DFT results

With HSE06 + spin-orbit coupling, we obtain for electrons in BaZnS2 in Pnma a Seebeck coefficient α for a doping density of 1e+18/cm³ at 900 K of -547 μV K⁻¹, a Seebeck coefficient α for a doping density of 1e+19/cm³ at 900 K of -350 μV K⁻¹ and a Seebeck coefficient α for a doping density of 1e+20/cm³ at 900 K of -170 μV K⁻¹.
With r2SCAN + spin-orbit coupling, we obtain for conduction electrons in Pb1 Pt5 Si1 in #123 (remark: The undoped crystal's own electrons and holes change the coefficient by 10 μV/K or more up to 10²¹ per cm³ at 300 K, up to 10²¹ at 600 K and up to 10²¹ at 900 K, and the second set's often at heavier doping and lower temperature too. Those values hang on the overlap, and on giving electrons and holes the same relaxation time. HSE06 gives these bands no gap) a Seebeck coefficient α for a doping density of 1e+18/cm³ at 900 K of -10 μV K⁻¹, a Seebeck coefficient α for a doping density of 1e+19/cm³ at 900 K of -10 μV K⁻¹, a Seebeck coefficient α for a doping density of 1e+20/cm³ at 900 K of -11 μV K⁻¹ and a Seebeck coefficient α for a doping density of 1e+21/cm³ at 900 K of -19 μV K⁻¹.
With r2SCAN + spin-orbit coupling, we obtain for electrons in LiBiF4 in I41/a (remark: The electrons are so heavy that they may hop rather than move in bands, which the calculation assumes) a Seebeck coefficient α for a doping density of 1e+18/cm³ at 900 K of -831 μV K⁻¹, a Seebeck coefficient α for a doping density of 1e+19/cm³ at 900 K of -633 μV K⁻¹, a Seebeck coefficient α for a doping density of 1e+20/cm³ at 900 K of -434 μV K⁻¹ and a Seebeck coefficient α for a doping density of 1e+21/cm³ at 900 K of -233 μV K⁻¹.
Calculations on electrons in Ag2Al2SeS3 in C2 with r2SCAN + spin-orbit coupling yield a Seebeck coefficient α for a doping density of 1e+18/cm³ at 900 K of -449 μV K⁻¹, a Seebeck coefficient α for a doping density of 1e+19/cm³ at 900 K of -256 μV K⁻¹ and a Seebeck coefficient α for a doping density of 1e+20/cm³ at 900 K of -98 μV K⁻¹.
With r2SCAN + spin-orbit coupling, we obtain for p-type carriers in Ba1 O5 Ti2 in #12 a Seebeck coefficient α for a doping density of 1e+18/cm³ at 900 K of 751 μV K⁻¹, a Seebeck coefficient α for a doping density of 1e+19/cm³ at 900 K of 553 μV K⁻¹, a Seebeck coefficient α for a doping density of 1e+20/cm³ at 900 K of 354 μV K⁻¹ and a Seebeck coefficient α for a doping density of 1e+21/cm³ at 900 K of 158 μV K⁻¹.
Calculations on p-type carriers in Cu2 Ge1 Hg1 S1 Te3 in #8 with r2SCAN + spin-orbit coupling (remark: The undoped crystal's own electrons and holes change the coefficient by 10 μV/K or more up to 10²⁰ per cm³ at 300 K, up to 10²⁰ at 600 K and up to 10²⁰ at 900 K, and the second set's often at heavier doping and lower temperature too. Those values, of which some even have their sign reversed, hang on the overlap, and on giving electrons and holes the same relaxation time. r2SCAN can close a real gap. HSE06 gives these bands a gap of 0.27 eV) yield a Seebeck coefficient α for a doping density of 1e+18/cm³ at 900 K of -21 μV K⁻¹, a Seebeck coefficient α for a doping density of 1e+19/cm³ at 900 K of -11 μV K⁻¹, a Seebeck coefficient α for a doping density of 1e+20/cm³ at 900 K of 72 μV K⁻¹ and a Seebeck coefficient α for a doping density of 1e+21/cm³ at 900 K of 116 μV K⁻¹.
With r2SCAN + spin-orbit coupling, we obtain for p-type carriers in cubic perovskite BaTiO3 a Seebeck coefficient α for a doping density of 1e+18/cm³ at 900 K of 869 μV K⁻¹, a Seebeck coefficient α for a doping density of 1e+19/cm³ at 900 K of 671 μV K⁻¹, a Seebeck coefficient α for a doping density of 1e+20/cm³ at 900 K of 473 μV K⁻¹ and a Seebeck coefficient α for a doping density of 1e+21/cm³ at 900 K of 276 μV K⁻¹.
Calculations on electrons in BaSbO(BO3) in Pnma with r2SCAN + spin-orbit coupling yield a Seebeck coefficient α for a doping density of 1e+18/cm³ at 900 K of -717 μV K⁻¹, a Seebeck coefficient α for a doping density of 1e+19/cm³ at 900 K of -519 μV K⁻¹, a Seebeck coefficient α for a doping density of 1e+20/cm³ at 900 K of -324 μV K⁻¹ and a Seebeck coefficient α for a doping density of 1e+21/cm³ at 900 K of -150 μV K⁻¹.